| compound | space group | method | result |
|---|---|---|---|
| MgZrTeO6 | P-31c | r²SCAN | energy offset between the first and second valence bands 0.00 eV |
| SrMg2InSn2 | P-3m1 | r²SCAN | ω_p 4.24 eV; root mean square (RMS) electron velocity on the Fermi surface 7.02 ×10⁵ m/s; ρλ 20.6 ×10⁻¹⁶ Ω m²; min. plasma freq. 2.56 eV; ω_p,max 4.87 eV; figure of merit ρλ along the optimal transport axis 16.1 ×10⁻¹⁶ Ω m² |
| C11H8AgN5O3 | P-1 | r2SCAN+rVV10 | average atomic basin volume of silver from Bader analysis 20.7 Å^3; average atomic basin volume of carbon from Bader analysis 10.0 Å^3; average atomic basin volume of oxygen from Bader analysis 15.7 Å^3; average atomic basin volume of nitrogen from Bader analysis 10.3 Å^3; average atomic basin volume of hydrogen from Bader analysis 5.9 Å^3 |
| Rh6VGe | P4/mmm | r²SCAN | ρ × λ (worst axis) 10.5 ×10⁻¹⁶ Ω m² |